Q: What does r²SCAN+rVV10//rev-vdW-DF2 give for N<sub>2</sub>(ads) on Ir(111) at a preadsorbed hfac coverage of 1.9 nm⁻² (1.61 nm² cell, hfac: hexafluoroacetylacetonate) (remark: the same calculation in rev-vdW-DF2 missed its lab check on clean surfaces; the clean surface's cell may differ in width)?
A: The ΔE<sub>ads</sub> relative to the clean surface (positive = weaker adsorption) is 0.15 eV.

Q: What does RPBE//rev-vdW-DF2 give for HI adsorbed on Ru(0001) precovered with 1.9 chd per nm² (1.59 nm² cell, chd: 1,3-cyclohexadiene) (remark: the same calculation in rev-vdW-DF2 missed its lab check on clean surfaces; an adsorbed state may be short-lived; the clean surface's cell may differ in width)?
A: The ΔE<sub>ads</sub> relative to the clean surface (positive = weaker adsorption) is 0.30 eV.

Task: estimate the rev-vdW-DF2 result for CH<sub>3</sub>CH<sub>2</sub>OH(ads) on Rh(111) at a preadsorbed hfac coverage of 1.3 nm⁻² (1.57 nm² cell, hfac: hexafluoroacetylacetonate) (remark: this method missed its lab check on clean surfaces; the clean surface's cell may differ in width).
Answer: ΔE<sub>ads</sub> relative to the clean surface (positive = weaker adsorption) -0.47 eV

Q: What does rev-vdW-DF2 give for Al(CH<sub>3</sub>)<sub>3</sub> on Mo(110) with 8.0 preadsorbed Cl atoms per nm² (1.12 nm² surface supercell) (remark: this method missed its lab check on clean surfaces; an adsorbed state may be short-lived; it binds differently on the clean surface)?
A: The ΔE<sub>ads</sub> relative to the clean surface (positive = weaker adsorption) is 1.36 eV.